Computed values

PBEsol run on Sn2Pt2PdNi (Pm, no. 6) (remark: doubtful: a label or description may not fit the structure that was computed) finished: excess enthalpy over a mechanical mixture of P21/m PdPtSn and P21/m NiPtSn = 29.88 meV per atom